Calculated properties

lithium uranium oxide Li4UO5 in I4/m by r2SCAN shifted to the HSE06 gap -> no(589 nm) 2.03, nc(589 nm) 1.94
HgSnS in P3m1 by r2SCAN+rVV10 -> electron eff. mass (ab plane) 0.26 m_e, me* along c 0.28 m_e
CaScZn10 in Pmmm by r2SCAN -> shortest Zn–Zn bond length 2.53 angstrom, closest Sc–Zn contact distance 2.95 angstrom, closest Ca–Zn contact distance 3.05 angstrom
potassium yttrium titanium sulfide K2Y2TiS6 in C2/m by r2SCAN+rVV10 -> electron effective mass 2.20 m_e
cesium rubidium iridium oxide Cs3Rb2IrO6 in C2/m by HSE06 -> max abs(m) in Ir atomic spheres 0.80 μ_B, max abs(m) in O atomic spheres 0.23 μ_B
CuMn2Fe3(PO4)6 in P1 by r2SCAN+U -> enthalpy of formation -2.1 eV per atom
europium gallium phosphide Eu3GaP3 in Cmce by r2SCAN+rVV10 -> magnetic moment per atom 3.0 μB/atom
(NH4)2Zn2P6O18·8H2O in P-1 by r2SCAN+rVV10 -> C24 6.2 GPa, C25 0.7 GPa, C26 -4.6 GPa, C34 -0.8 GPa, C35 -0.4 GPa, C36 3.1 GPa